First-principles data

CaCo3ZnAl [P2/m]; r2SCAN+rVV10; volume per atom 15.0 Å³ per atom
Zr3BN [R-3]; SevenNet-l3i5 (machine-learned potential); volume per atom 16.1 Å³ per atom
Sr4CdHgAs4 [Cm], ε_biax = -1% in the (001) plane; HSE06; lowest zone-center optical phonon frequency (negative if imaginary) 49.24 cm^-1
InGaAt6 [C2]; r2SCAN+D3(BJ); volume per atom 41.2 Å³ per atom
SrPtF [R-3m]; HSE06; computed band gap 0.30 eV
Cs3NbO2S2 [Imm2]; PBEsol+DMFT; largest local d moment surviving at long times in the paramagnet 0.000 Bohr magnetons; largest unscreened (instantaneous) d-shell local moment 1.531 Bohr magnetons
HfZrSn [P4/nmm]; MACE-MPA-0 (machine-learned potential); volume per atom 22.8 Å³ per atom
VCr3B2 [Fmm2]; PET-OMat-S (machine-learned potential) (remark: without LO-TO splitting); maximum zone-center phonon frequency (no LO-TO splitting) 638 cm^-1
CuGa3P2Se2 [P-4m2]; r²SCAN (remark: without LO-TO splitting); maximum zone-center phonon frequency (no LO-TO splitting) 373 cm^-1
Cs2K2ZnSb2 [R-3m]; HSE06; computed Eg (direct) 1.660 eV
VZn2Al [P4/mmm]; LDA; computed band gap 0.00 eV
LiCuAl2Se4 [I-42m]; sX-LDA; computed Eg (direct) 2.649 eV